Simulation summary

At the PBEsol level, a neutral Bi-on-Te antisite (site 2 of 8) in a sheet of Bi5SbSeTe8 (30-atom cell) shows a height between the outermost atoms of 7.531 Å, a mean outward shift of the defect site's first shell of neighbours of -0.100 Å and a largest shift of a host atom of 0.115 Å.